formula, symmetry, system, functional, remark, result
RuNiGeSi, P21, "(001) surface, 4.6 Å film", GGA-PBEsol, -, electronic DOS in a window of about ±0.2 eV centered on the Fermi energy 0.419 states/eV per atom
CoAu2AgIn (11-20) surface, #156, d_slab = 6.5 Å, r²SCAN, -, electronic DOS in a window of about ±0.2 eV centered on the Fermi energy 0.392 states/eV per atom; spin polarisation of the electronic states near the Fermi level -8.17 %; largest local magnetic moment (spin contribution) 2.042 μB
Nb3WMo2 (100) surface, #65, d_slab = 4.5 Å, HSE, -, electronic DOS in a window of about ±0.2 eV centered on the Fermi energy 0.835 states/eV per atom
La2BiTe, R-3m, "(11-20) surface, 9.2 Å film", r²SCAN, -, electronic DOS in a window of about ±0.2 eV centered on the Fermi energy 0.578 states/eV per atom
Ti5Ni6Al (001) surface, #71, d_slab = 17.9 Å, GGA-PBEsol, -, electronic DOS in a window of about ±0.2 eV centered on the Fermi energy 1.134 states/eV per atom
TiPdP, -, "film, in (001) orientation,, thickness ≈ 11 Å, indices referred to the ordered cell", WC, -, electronic DOS in a window of about ±0.2 eV centered on the Fermi energy 0.912 states/eV per atom
TaCo6Si6 (10-11) surface, #191, d_slab = 3.6 Å, HSE, -, electronic DOS in a window of about ±0.2 eV centered on the Fermi energy 0.254 states/eV per atom
ZrNiAuAl, -, "film, in (10-10) orientation,, with a thickness of about 11 Å", OFR2, -, electronic DOS in a window of about ±0.2 eV centered on the Fermi energy 0.639 states/eV per atom
TaNb2CrN2, P4/nmm, "(100) surface, 7.6 Å film", GGA-PBEsol, doubtful, electronic DOS in a window of about ±0.2 eV centered on the Fermi energy 0.695 states/eV per atom; spin polarisation of the electronic states near the Fermi level 6.73 %; largest local magnetic moment (spin contribution) 1.477 μB
URu2Si2 (100) surface, #139, d_slab = 4.1 Å, PBEsol+SOC, not the ground state, electronic DOS in a window of about ±0.2 eV centered on the Fermi energy 1.709 states/eV per atom; largest local magnetic moment (spin contribution) 1.326 μB; largest absolute orbital contribution to an atom's magnetic moment 1.549 μB
FeCoNi2, P-3m1, "(11-20) surface, 4.9 Å film", HSE, "doubtful: the run may have ended in a false, metastable or unconverged electronic or spin state", electronic DOS in a window of about ±0.2 eV centered on the Fermi energy 0.152 states/eV per atom; spin polarisation of the electronic states near the Fermi level 61.25 %
SrCaAuAl (010) surface, #38, d_slab = 4.4 Å, r²SCAN+SOC, doubtful, electronic DOS in a window of about ±0.2 eV centered on the Fermi energy 0.646 states/eV per atom